{"formula": "KUTaO6", "sg": "#129", "xc": "r2SCAN", "V/N [Å³ per atom]": 15.0}
{"formula": "ZrTe2Cl5", "sg": "#2", "xc": "r²SCAN+rVV10", "V/N [Å³ per atom]": 29.9}